DFT results

1. TiBr4·(CH3)2NNH2 adduct preceding gas-phase protolysis to Ti(CH3N(CH3)NH)Br3 and HBr, in the singlet electronic state: PBE0-D3(BJ)//ωB97X-D3(BJ) (remark: not checked against measurements) enthalpy at 298 K relative to the separated reactants -65.7 kJ/mol
2. amorphous GaZnO_x (Ga/Zn = 5/1), O atom (bonded to 2 Ga and 1 Zn; 2.14 Å from the defect) at interstitial H (charge -1; as a hydroxyl; nearest metals Ga at 2.5 Å, Ga at 2.6 Å, Ga at 2.6 Å, Ga at 2.7 Å and Ga at 2.8 Å): LAK on r²SCAN geometries (remark: such values missed their lab check; a learned potential made the glass; metals trap two of the electrons, and in HSE06 such forms are almost never as stable as charge +1) quadrupole coupling C_Q of ¹⁷O 3.62 MHz
3. O vacancy in the vicinity of the a-InGa3Zn2O8/a-Al2O3 interface, at a depth of 3.0 Å in amorphous Al2O3 from interface 1, 3-fold coordinated by Al: r²SCAN (remark: one site in one model; shallow levels aren't counted; a nearby site is lower; a lower state of another sort isn't counted; a lower structure may be missing) stable charge across the gap of amorphous InGa3Zn2O8 2 e
4. non-crystalline HfO2 carrying 6.7 OH per nm² of surface, C atom (in C3H7Cl2Si; bonded to 2 H, C and Si) of reacted Si(nPr)Cl3 (split into C3H7Cl2Si (on O) and Cl (on Hf)), coverage 0.84 × 10¹⁴ cm⁻²: r²SCAN ΔSCF on r²SCAN+rVV10 geometries (remark: its lab check passed, but had no case like this; one small patch, and a learned potential made the glass; other products may be lower) core-level C 1s binding energy (from the vacuum level of the adsorbate-free surface, calibrated to one measured line) 288.89 eV